Simulation summary

1. SnPb₆AlZr₁₀ (P3̄1m, no. 162): AM05 (remark: doubtful: it includes the strain energy of another functional's geometry) energy of formation -0.41 eV per atom
2. Al₂CuCo (P4/mmm, no. 123): SevenNet-l3i5 (machine-learned potential) (remark: doubtful: it relaxed to a cell whose proportions differ from the given one's by over 8%) energy of formation -0.47 eV per atom
3. GaInPSb (Pmm2, no. 25): RPBE (remark: doubtful: it includes the strain energy of another functional's geometry) energy of formation -0.16 eV per atom
4. Pt2SiGe (Pmc21): PBE energy of formation -0.55 eV per atom
5. Ba2ScTaO6 (P4/mmm): PW91 (remark: doubtful: it includes the strain energy of another functional's geometry) energy of formation -3.29 eV per atom
6. Ga₇NSb₆ (R3m, no. 160): PBE energy of formation 0.01 eV per atom
7. LaAgO3 (Pm-3m): r2SCAN energy of formation -1.76 eV per atom
8. InTe (P63/mmc): PBEsol+D3(BJ) (remark: doubtful: it includes the strain energy of another functional's geometry) energy of formation -0.19 eV per atom [measured: InTe (I4/mcm): formation enthalpy -17.2 kcal/mol (298 K)]
9. AlGaCu₂O₄ (P3̄m1, no. 164): PBE (remark: doubtful: it includes the strain energy of another functional's geometry) energy of formation -1.65 eV per atom
10. Ni₁₂Fe₃Mn (P4/mmm, no. 123): SevenNet-0 (machine-learned potential) energy of formation -0.04 eV per atom
11. BiCa₃Cl₃ (Pm3̄m, no. 221): PBEsol energy of formation -1.83 eV per atom
12. Ga3AlSb3As (R3m): PBEsol energy of formation -0.15 eV per atom